Compound, Space group, Case, Theory, Remark, Result
m-hafnium(IV) oxide, -, "(C_O + H_i) complex, on the O site with 3 Hf neighbours at a mean 2.08 Å, net spin 0 μB at charge +3 and 1 μB at charge +2, in a metastable form at charge +2", HISS, it has rearranged away from the named sites; one charge is never the lowest (negative U); the host also self-traps holes; such values missed their lab check, vertical emission energy if radiative (hole capture at charge +2) 3.96 eV; vertical photoionization energy (hole release from charge +3) 6.37 eV
amorphous InGaZnO4, -, "O atom (bonded to 3 In and 1 Zn; 3.93 Å from the defect) at interstitial H (charge -1; as H on metal; nearest metals Zn at 1.6 Å, Ga at 1.8 Å, Ga at 2.7 Å, In at 3.1 Å and Ga at 3.3 Å)", DFT-r2SCAN, "not checked against measurements; a learned potential made the glass; usually not the lowest form at this charge; without the cell's charged background, about 0.2 eV higher per unit of positive charge; with the core hole its sign may differ", initial-state O 1s binding-energy shift (relative to its element's mean in the defect-free film) 0.24 eV; initial-state O 1s binding-energy shift (relative to the same atom without the defect) -0.03 eV
free pair of neutral antimony and tellurium atoms, -, "lowest electronic state found, spin-unrestricted", scalar-relativistic r2SCAN, -, expectation value of S² (2.4 Å apart) 0.76
the reaction SiBr* → Br* + Si* on Mo(110) precovered with 14.3 Si per nm², -, 1.12 nm² cell, RPBE//rev-vdW-DF2, "the surface itself rearranges; a lower path, on which other bonds change too, may exist", activation barrier from the adsorbed reactant 0.93 eV
unsupported 5-cation-layer (111) slab cleaved from ferroelectric o-Hf0.5Zr0.5O2 (Pca21), -, "polar axis c, Hf and Zr in alternate planes, with 1 × (OH⁻ added on the positive face and H⁺ added on the negative face) per 45 Å² cell", LDA on r2SCAN+rVV10 geometries, not checked against measurements; sensitive to the arrangement of H, vacuum level at the polarization's positive face minus that at its negative face 0.50 eV
otherwise H-passivated Si(001)-(2×1) surface, -, "loss peak (mostly the Si-H stretch of SiH2 bonded to two Si) in the infrared difference spectrum (after less before, reacting groups only, field normal to the surface, 20 cm-1 line width) of the step Cl* + H* → HCl(g) (with both atoms from the first of two neighbouring top atoms that aren't dimerised (SiH-Cl and SiH-H); each site atom also has an outer H), 2.4 nm² cell", r2SCAN+rVV10, the product may have lower forms, harmonic wavenumber 2234 cm-1
BaZnPb, P63/mmc, r2SCAN structure, LAK + Boltzmann transport with a constant mean free path, the same calculation in r2SCAN missed its lab check; a component's sign depends on the scattering that is assumed; so anisotropic that a polycrystal's value can lie far from the mean, ordinary weak-field Hall coefficient at 295 K (negative if electron-like) (field along a) -57.1 ×10⁻¹⁰ m³/C; ordinary weak-field Hall coefficient at 295 K (negative if electron-like) (field along c) -38.3 ×10⁻¹⁰ m³/C; ordinary weak-field Hall coefficient at 295 K (negative if electron-like) (averaged over directions) -50.9 ×10⁻¹⁰ m³/C
TaRuP, Pnma, "r2SCAN structure, axes b < a < c", HSE06 + Boltzmann transport with a constant mean free path, the same calculation in r2SCAN missed its lab check; so anisotropic that a polycrystal's value can lie far from the mean, apparent carrier density from the size of the mean Hall coefficient at 295 K 3.75 ×10²² cm⁻³; Hall mobility at 295 K per nm of mean free path 0.379 cm²/(V s)
the gas-phase dissociation SiCpCl⁺ → SiCl⁺ + Cp, -, -, ωB97M-V//ωB97X-D3(BJ), not checked against measurements, dissociation energy at 0 K 2.25 eV
an isolated pair of neutral Ca and Lu atoms, -, "lowest electronic state found, classical scattering by the repulsive part of the potential, Lu striking Ca at rest, by laboratory energy", scalar-relativistic r2SCAN, not checked against measurements, nuclear stopping cross section (at 537 eV) 689 eV Å²; nuclear stopping cross section (at 1610 eV) 1260 eV Å²; nuclear stopping cross section (at 5366 eV) 2290 eV Å²; nuclear stopping cross section (at 16097 eV) 3610 eV Å²
atomic N adsorbed on Si-terminated CoSi2(111) precovered with 5.4 SiCl per nm², -, 1.12 nm² cell, optB88-vdW//rev-vdW-DF2, the same calculation in rev-vdW-DF2 missed its lab check on clean surfaces, formation energy (against NH3(g) and H2(g)) 1.51 eV
a-GaZnO (Ga:Zn = 1:2), -, "Ga atom (neighbours O at 1.79, 1.84 and 1.86 Å; H at 1.65 Å; nearest metal Zn at 2.98 Å; 1.65 Å from the defect) at an O vacancy holding one H (charge +1; as H on metal; the missing O was bonded to 2 Ga and 1 Zn; nearest metals Ga at 1.8 Å, Zn at 1.9 Å, Zn at 2.5 Å, Ga at 3.2 Å and Zn at 3.6 Å)", LAK on r2SCAN geometries, such values missed their lab check; a learned potential made the glass; includes a lasting rearrangement of the glass, quadrupole coupling C_Q of ⁷¹Ga -8.5 MHz; field-gradient asymmetry η 0.88
α-cristobalite SiO2(101) with 4.9 single silanols per nm², -, "N atom (in C4H12N, which has no bond to the surface; bonded to 2 H and 2 C; donating 2 H bonds to O) of reacted HNEt2 (turned into C4H12N (with H from the slab, with no bond to the surface)), coverage 0.61 per nm²", r2SCAN on r2SCAN+rVV10 geometries, other products may be lower, "Bader charge of N (ground state) -1.18 e; Bader charge of N (with the core hole, counting its charge) -1.20 e; adsorbate's gain of Bader electrons with the core hole (which overstates the charge transfer) 0.14"
IrH(PF3)⁻ + PF3 channel of dissociative attachment to IrH(PF3)2 in the gas phase, -, -, PBE0-D3(BJ)//ωB97X-D3(BJ), "not checked against measurements; includes a large, rough spin-orbit shift", thermochemical threshold energy at 0 K -0.10 eV
first transition state in the aqueous cleavage of the Si-O bond of Si(OSiH3)F2-OSiH3 (a cluster model of SiO2) by water (helped by H2PO4⁻), -, "3 further explicit waters, etchant at 1 mol/L, associative path; at this point: Si-O forms", B3LYP-D4/C-PCM, -, Si-O distance (bond to the leaving group) 1.628 Å; magnitude of the imaginary frequency 158 cm-1; Si-O distance (forming bond) 2.346 Å; angle between the forming bond and the bond to the leaving group 82 degrees
Cl in place of one Si atom in the top plane of the Si-terminated tetragonal MoSi2(112) surface, -, Cl relaxes off the site, r2SCAN+rVV10 on rescaled rev-vdW-DF2 geometries, the same calculation in rev-vdW-DF2 missed its lab check on pure metals, "substitution energy (Cl taken from gaseous HCl minus ½ H2, Si returned to solid Si) -0.16 eV; segregation energy (from the like site 4.4 Å deep, negative if this site is favored) -4.20 eV"
NH3 adsorbate on a clean TaC(100) substrate, -, "coverage 0.78 per nm², intact", r2SCAN+rVV10, -, net Bader charge on the adsorbate 0.06 e; work function change on adsorption -0.60 eV
gas-phase dissociative ionization e⁻ + P2 → P⁺ + P + 2 e⁻, -, parent molecule: diphosphorus, B2GP-PLYP-D3(BJ)//ωB97X-D3(BJ), not checked against measurements, thermochemical threshold energy at 0 K 15.22 eV
first transition state in the aqueous cleavage of the Si-O bond of Si(C2H5)(OH)2-OSiH3 (a cluster model of a low-k film or a silane's monolayer) by HF, -, "3 further explicit waters, etchant at 1 mol/L, associative path; at this point: Si-F forms and H transfer", ωB97M-V/SMD//B3LYP-D4, -, Si-O Wiberg bond order (bond to the leaving group) 0.61; intrinsic atomic orbital charge on the central Si 1.80 e; intrinsic atomic orbital charge on the leaving O -1.04 e; Si-F Wiberg bond order (forming bond) 0.24
splitting of Al(C2H5)2F* into Al(C2H5)F* + C2H5* on the mixed aluminum/rhodium-terminated RhAl(110) surface, -, -, rev-vdW-DF2, this method puts whole depositions too far uphill, reaction energy (each species adsorbed separately) -0.10 eV
a-HfSiO4, -, "one triplet O2 molecule, at one cell's bottleneck, in a ring of 4 Hf, 2 Si and 6 O atoms, centred 1.99 Å from the nearest atom of the undisturbed glass, closest contact O to O 2.45 Å", rev-vdW-DF2 on r2SCAN+rVV10 geometries, not checked against measurements; a learned potential made the glass; the search can miss sites where the gas takes an electron or reacts, "barrier to permeation (highest point of the easiest path through the glass, relative to the free gas) 1.07 eV; barrier to diffusion (highest point of the easiest path through the glass, relative to the lowest site) 1.38 eV"
titanium disilicide, Fddd, "unsupported Ø 0.95 nm nanowire with [100] axial orientation, made, with a the shortest axis and c the longest, 24 atoms per repeat, as Ti8Si16", PBEsol on rescaled r2SCAN geometries, "partly reconstructed from the ideal cut; functionals differ widely on its moments; its moments gain little, and may vanish with more k-points", density of states at the Fermi level 0.717 states/(eV atom)
zincblende boron monoarsenide, -, "point defect Mo_B, charge -1", DFT-r2SCAN, -, displacement of Mo from the lattice site 0.00 Å
clean Ge(100)-p(2×2) surface with asymmetric dimers, -, "surface Ge atom (bonded to H and 3 Ge; 0.4 Å below the adsorbate-free surface's top heavy atom) beside reacted GeH4 (split into GeH3 (on Ge) and H (on Ge)), coverage 0.78 per nm²", r2SCAN+rVV10, other products may be lower, bond length Ge-H 1.55 Å; shortest bond length Ge-Ge 2.46 Å; longest bond length Ge-Ge 2.59 Å
amorphous In-Zn-O (In:Zn = 1:2) containing one interstitial O2 molecule, -, "at a site beside a void where it rests at charge 0 as a triplet O2 molecule, with O bonded to Zn at 2.17 Å, Zn at 2.43 Å, and O bonded to no metal", DD-PBE0, "a learned potential made the glass; not checked against measurements, and a related check on crystals missed; one site in one model", transition level below conduction band (0/-2) 0.82 eV; transition level below conduction band (0/-1) 1.27 eV; transition level below conduction band (-1/-2) 0.38 eV
gaseous NbCl5, -, -, PBE0-D3(BJ), -, shortest Nb-Cl distance (centre to ligand) 2.262 Å; longest Nb-Cl distance (centre to ligand) 2.313 Å; intrinsic atomic orbital charge on the central Nb 1.28 e; Bader charge on the central Nb 2.43 e
anatase TiO2, I41/amd, "vacancy of Ti, charge 0, spin 1, about C1 symmetry", DD-PBE0 on HSE06 geometries, such values missed their lab check; the state is in doubt; not corrected for spin contamination; values under 150 MHz may be the supercell's, zero-field splitting D (spin-spin part only) 54948 MHz; size of the zero-field splitting E (spin-spin part only) 104 MHz
regular Si-O bond near the interface of Al2O3 on Si(001), -, "0.0 Å into the Si from interface 1, the upper (001) face of Si against Al2O3, total charge 0, reaction: Si-O + H2O → Si-OH + H-O", DFT-r2SCAN, one path at one site in one model; the bonds that change differ from those named; not checked against measurements, energy of the initial state relative to the neutral site alone and H2O in the gas -0.27 eV; energy of the transition state relative to the neutral site alone and H2O in the gas 1.87 eV; energy of the final state relative to the neutral site alone and H2O in the gas 0.99 eV
SiBrCl3/NbSi2(10-12) (Si-terminated), -, -, optB88-vdW//rev-vdW-DF2, the same calculation in rev-vdW-DF2 missed its lab check, "adsorption energy (negative if bound) -0.55 eV; formation energy (against HCl(g), SiH4(g), HBr(g) and H2(g)) -3.76 eV"
gas-phase dissociation NEtMe → C2H5 + NMe, -, parent molecule: ethylmethylaminyl radical, ωB97M-V//ωB97X-D3(BJ), not checked against measurements, bond dissociation energy at 0 K 3.10 eV
the gas-phase reaction TaO(OiPr)3 → TaO(OH)(OiPr)2 + propene, -, -, ωB97M(2)//PBE0-D3(BJ), not checked against measurements, activation enthalpy at 298 K (one step) 241.7 kJ/mol
gas-phase reaction AlMe(OMe)2 → AlMe(OMe) + OMe, -, -, CCSD(T)//PBE0-D3(BJ), not checked against measurements, bond dissociation enthalpy at 298 K 485.6 kJ/mol